We ran r2SCAN meta-GGA on monoclinic UNp2Pu3N6 (#12) and found that its states at Fermi level with spin-orbit coupling is 0.59 per eV per atom.

We ran r2SCAN meta-GGA on LaY2Rh (Pnma) and found that its nearest neighbours (La–Rh) is 2.65 Å and its nearest neighbours (Y–Rh) is 2.88 Å.

We ran r²SCAN+U shifted to the HSE06 gap on Rb3FeO3 (C2/m) and found that its onset of direct absorption at 1 per μm is 3.86 eV, its computed onset above band gap is 0.34 eV, its onset of direct absorption at 10 per μm is 4.23 eV, its direct absorption at 589 nm is 0.00 per μm and its efficiency of an ideal solar cell 0.5 μm thick by direct absorption is 0.6 %.

We ran r²SCAN+U shifted to the HSE06 gap on monoclinic Ac2FeSnO6 (#14) and found that its refractive index at long wavelengths is 2.07, its electronic permittivity is 4.29, its refractive index at 589 nm is 2.12, its birefringence at long wavelengths is 0.008, its birefringence at 589 nm is 0.008 and its Abbe number is 33.

We ran r2SCAN meta-GGA on La6Co3Ag (P21/m) and found that its states at the Fermi level is 0.66 per eV per atom.

We ran r2SCAN meta-GGA on Y2RuPd (P4/mmm) and found that its nearest neighbours (Y–Pd) is 2.98 Å and its nearest neighbours (Y–Ru) is 2.98 Å.

We ran HSE06 hybrid DFT on anti-Ruddlesden-Popper Na4OI2 and found that its computed least direct gap is 3.66 eV, its computed band gap with spin-orbit coupling is 3.60 eV and its computed least direct gap with spin-orbit coupling is 3.60 eV.

When tetragonal Pt2Ga2Bi (#139) is calculated with r2SCAN meta-GGA, the mean Bader basin volume (Pt) is 22.3 Å³, the mean Bader basin volume (Ga) is 12.6 Å³ and the mean Bader basin volume (Bi) is 23.4 Å³.

We ran r²SCAN+rVV10 on triclinic C14H12BrNO (#2) and found that its energy above hull is 232 meV/atom, its cohesive energy is 5.07 eV/atom and its density is 1.71 g/cm³.

We ran r2SCAN meta-GGA on tetragonal YRhIrGe2 (#129) and found that its field gradient Vzz (Y) is 1.36 ×10²¹ V/m², its field gradient's asymmetry (Y) is 0.00, its field gradient Vzz (Rh) is -2.19 ×10²¹ V/m² and its field gradient's asymmetry (Rh) is 0.00.

We ran HSE06 hybrid DFT on Cu2V2O7 (P-1) and found that its computed least direct gap is 3.50 eV.

We ran r²SCAN+rVV10 shifted to the HSE06 gap on monoclinic PdZrSe2 (#14) and found that its refractive index at 589 nm (along b) is 3.89, its refractive index at 589 nm (nearly perpendicular to the bc plane) is 3.44 and its refractive index at 589 nm (at 9° from c) is 4.52.

We ran r2SCAN meta-GGA on tetragonal Sc5HfZn4 (#123) and found that its permittivity at 633 nm (ε1) is 0.61 and its permittivity at 633 nm (ε2) is 15.

When orthorhombic YCu6Al6 (#71) is calculated with r2SCAN meta-GGA, the states at the Fermi level is 0.23 per eV per atom.

We ran r2SCAN meta-GGA on orthorhombic Zr4CuN2 (#63) and found that its elastic constant (C11) is 325 GPa, its elastic constant (C12) is 126 GPa, its elastic constant (C13) is 98.6 GPa, its elastic constant (C22) is 301 GPa, its elastic constant (C23) is 116 GPa and its elastic constant (C33) is 313 GPa.

We ran r2SCAN meta-GGA on tetragonal Co3Pt12Cu (#123) and found that its mean Bader basin volume (Co) is 9.7 Å³, its mean Bader basin volume (Pt) is 16.0 Å³ and its mean Bader basin volume (Cu) is 9.9 Å³.

When rhombohedral NdOF (#166) is calculated with r2SCAN meta-GGA, the field gradient Vzz (O) is -0.37 ×10²¹ V/m², the field gradient's asymmetry (O) is 0.00, the quadrupole coupling size (O) is 0.228 MHz, the highest NQR line (O) is 0.068 MHz, the field gradient Vzz (F) is 0.76 ×10²¹ V/m² and the field gradient's asymmetry (F) is 0.00.

We ran r²SCAN+rVV10 on triclinic C6H6BBrO2 (#2) and found that its elastic constant (C44) is 11.7 GPa, its elastic constant (C55) is 4.4 GPa, its elastic constant (C66) is 4.8 GPa, its elastic constant (C14) is 1.7 GPa, its elastic constant (C15) is 2.2 GPa and its elastic constant (C16) is 0.5 GPa.

We ran r2SCAN meta-GGA on tetragonal Ni2Pt2SnSi (#99) and found that its permittivity at 633 nm (ε1) is -1.7 and its permittivity at 633 nm (ε2) is 20.

When FrGdW2O8 (C2/c) is calculated with r²SCAN+U shifted to the HSE06 gap, the onset of direct absorption at 1 per μm is 5.06 eV, the computed onset above band gap is 0.15 eV, the onset of direct absorption at 10 per μm is 5.25 eV, the direct absorption at 589 nm is 0.00 per μm and the efficiency of an ideal solar cell 0.5 μm thick by direct absorption is 0.0 %.

When tetragonal MgInSn2 (#123) is calculated with r2SCAN meta-GGA, the volume is 25.1 Å³ per atom.

We ran r²SCAN+rVV10 on rhombohedral Tl5BrCl4 (#166) and found that its electrons per atom (filled shells, Tl 6s) is 1.9, its band centre from the valence band top (filled shells, Tl 6s) is -3.72 eV, its electrons per atom (filled shells, Tl 6p) is 0.8, its electrons per atom (filled shells, Br 4p) is 5.4, its band centre from the valence band top (filled shells, Br 4p) is -1.93 eV and its electrons per atom (filled shells, Cl 3p) is 5.4.

We ran r2SCAN meta-GGA on FeCuZn2 (P4/mmm) and found that its formation energy is -0.05 eV per atom.

We ran r²SCAN+U+rVV10 on orthorhombic NaMn2Cl5 (#63) and found that its formation energy is -1.61 eV per atom.

We ran r²SCAN+U+rVV10 shifted to the HSE06 gap on monoclinic RbAgMnCl5 (#15) and found that its onset of direct absorption at 10 per μm is 1.16 eV and its efficiency of an ideal solar cell 0.5 μm thick by direct absorption is 32.6 %.

We ran r²SCAN+rVV10 on rhombohedral Ba3CaY3Te8 (#166) and found that its volume is 36.8 Å³ per atom.

We ran r²SCAN+rVV10 on tetragonal LaAsSe (#139) and found that its interband ε2 (0.5 eV) is 2.6, its interband ε2 (0.75 eV) is 12, its interband ε2 (1 eV) is 7.3, its interband ε2 (1.25 eV) is 5.1, its interband ε2 (1.5 eV) is 4.1 and its interband ε2 (2 eV) is 3.2.

When monoclinic Ca2Au7Zn2 (#12) is calculated with r2SCAN meta-GGA, the reflectance (450 nm) is 59 %, the reflectance (550 nm) is 73 %, the reflectance (633 nm) is 74 % and the reflectance (650 nm) is 75 %.

When orthorhombic Rb3AuAt2 (#71) is calculated with r²SCAN+rVV10, the mean Bader charge (Rb) is 0.80 e, the mean Bader charge (Au) is -0.81 e and the mean Bader charge (At) is -0.79 e.

We ran r2SCAN meta-GGA on cubic CaLaZnGe (#216) and found that its volume is 25.1 Å³ per atom.

We ran r2SCAN meta-GGA on Cu2PtSi (Imm2) and found that its permittivity at 633 nm (ε1) is -6.7 and its permittivity at 633 nm (ε2) is 21.

When orthorhombic CaPdP (#26) is calculated with r2SCAN meta-GGA, the permittivity at 633 nm (ε1) is 5.4 and the permittivity at 633 nm (ε2) is 14.